DFT results

N12 gives monoclinic ordered Cs$_{0.5}$Na$_{0.5}$GeF$_{3}$ (Pm) a volume of 24.0 Å³/atom. rVV10 gives HfZr3Cl8 (R3m) a volume of 21.7 Å³/atom. DFT-PBEsol gives TiCuRhGa (F-43m) a volume of 13.6 Å³/atom. r2SCAN+SOC gives IrPtSn4 (P4/mmm) (+1.6% biaxial strain in the (001) plane) a volume of 22.3 Å³/atom.